formula, symmetry, system, functional, remark, result, measured
Ga2Al5As7, R3m, -, DFT (r2SCAN), -, formation energy -0.58 eV/atom, -
ZrRh4Ga3, R-3m, +1% equibiaxial strain in (0001), DFT (r2SCAN), -, cell volume per atom 14.7 Å^3/atom, -
C4H12Br4CuN2, C2/c, P = 6 GPa, r2SCAN+D3(BJ), -, magnetic moment per atom 0.04 μB/atom, -
Sn6H14O5, C2, P = 3 GPa, r2SCAN+D3(BJ), -, ρ 4.547 g cm⁻³; mean nearest-neighbour distance 1.390 Å; Sn-site bond distance averaged over the first neighbor shell 1.723 Å, -
Au2AlGaO4, R-3m, -, N12, -, cell volume per atom 11.4 Å^3/atom, -
NaLiHfF6, P312, -, DFT (r2SCAN), doubtful, hole effective mass mh* harmonically averaged over directions 2.528 m0, -
Hf3TiSe7Te, P3m1, at the lattice parameters of Hf3ZrSe7Te, DFT (r2SCAN), -, DOS near EF (about ±0.4 eV) 0.213 states/eV per atom, -
KCO2H, Cmcm, -, r2SCANh, doubtful: the result may owe much to the strain of another method's geometry, strong-absorption onset (α = 10 μm⁻¹) 7.038 eV, -
Ca2Ti2As2OCl2, I4/mmm, +1.5% equibiaxial strain in (001), HSEsol, -, theoretical band-gap energy 0.00 eV, -
Ga2O3, Pnma, -, r2SCAN+D3(BJ), -, conduction-band effective mass 0.27 m0, "Ga2O3 (β, C2/m): electron mass 0.28 m_e (single crystal, approximate)"
KAg3CdC6N6, P312, -, DFT (r2SCAN), doubtful: it relaxed to a cell whose proportions differ from the given one's by over 8%, cell volume per atom 19.8 Å^3/atom, -
ZrIrCuAl, P42/mmc, -, DFT-PBEsol, -, DOS near EF (about ±0.4 eV) 0.466 states/eV per atom; total-energy difference E − E(ordered F-43m) 74.95 meV atom⁻¹, -
Na2MnF6, P-31m, FM, r2SCANh, -, cell volume per atom 12.2 Å^3/atom, -
Sc4PdPt2Ga, R-3m, -, DFT (r2SCAN), -, DOS near EF (about ±0.2 eV) 0.518 states/eV per atom; Voigt–Reuss–Hill shear modulus 42.87 GPa; E_Hill 115.5 GPa; C11 192.5 GPa; C12 98.14 GPa; C13 87.84 GPa, -
CrFeNi6, P4/mmm, -, MEAM (force field), -, C44 108.0 GPa; isotropic Poisson ratio (VRH) 0.311; polycrystalline longitudinal sound velocity 5.840 km/s; transverse acoustic velocity vT in polycrystalline form 3.056 km/s; Debye temperature (elastic) 455.3 K, -
Cs2Cu2HfSe4, C2, -, WC, doubtful: it includes the strain energy of another functional's geometry, ΔE relative to the C222 ordered structure (100% unlike pairs) 141.7 meV atom⁻¹, -
CsLiZrF6, P312, +3% biaxial strain in the (0001) plane, revTPSS, -, hole effective mass mh* harmonically averaged over directions 3.100 m0, -
PbCaFeN2, C2/m, -, PET-OMat-S (machine-learned potential), -, Voigt–Reuss–Hill shear modulus 27.90 GPa; E_Hill 73.37 GPa; isotropic Poisson ratio (VRH) 0.315; polycrystalline longitudinal sound velocity 3.963 km/s; transverse acoustic velocity vT in polycrystalline form 2.060 km/s; Debye temperature (elastic) 268.4 K, -
In3GaTe4, -, "sheet, +1.5% uniaxial strain along a shortest lattice vector, other dimensions held", rSCAN, -, conduction band minimum below the vacuum level 4.18 eV, -
L12 Pt3Ga, Pm-3m, -, DFT-PBEsol, -, theoretical band-gap energy 0.00 eV, -
ThTlLiSe3, Cmcm, -, DFT (r2SCAN), -, strong-absorption onset (α = 10 μm⁻¹) 3.180 eV; 589 nm reflectivity 23.40 %; index of refraction n for 589 nm light 2.874; k at 589 nm 0.000; index of refraction n for 193 nm light 1.196; k at 193 nm 1.837, -
BaMgIn3, I-4m2, -0.75% uniaxial strain along [100], DFT (r2SCAN), -, unit cell dimension c 12.62 Å; ρ 5.729 g cm⁻³; mean nearest-neighbour distance 3.072 Å; minimum first-shell coordination distance d_min of In 2.875 Å; longest In–X distance (X = first-shell neighbor) 2.966 Å, -
MgY2Zn2Cd2, P-1, -, DFT (r2SCAN), -, a-axis lattice constant 4.631 Å; b-axis length 5.800 Å; unit cell dimension c 6.613 Å; ρ 6.000 g cm⁻³; mean nearest-neighbour distance 2.750 Å, -
YGe3O6H3, R3m, at the lattice parameters of ScGe3O6H3, mBJ, -, conduction-band effective mass 0.90 m0, -
AuAg2Sn2, Pmma, -, PET-OMat-S (machine-learned potential), -, formation energy 0.00 eV/atom, -
H3PO4 (phosphoric acid), Cm, P = 4 GPa, rev-vdW-DF2, doubtful, hole effective mass mh* harmonically averaged over directions 2.503 m0, -
Fe3In2B2, Cmmm, FM, DFT (r2SCAN), -, theoretical band-gap energy 0.00 eV, -
Pb2CPNIBr, Pm, -, vdW-DF-C09, -, conduction-band effective mass 0.68 m0, -
Au2Sn, Fm-3m, -, AM05, -, cell volume per atom 21.7 Å^3/atom, -
GaYN2, P-3m1, -, SCAN+rVV10, -, conduction-band effective mass 0.23 m0, -
hcp Co, P63/mmc, -, DFT (r2SCAN), doubtful, mean Fermi velocity ⟨vF⟩ 3.595 10⁵ m/s, -
MgCd2Zn2O5, C2221, -, optB88-vdW, doubtful: it includes the strain energy of another functional's geometry, total-energy difference E − E(ordered I-4m2) -5.476 meV atom⁻¹, -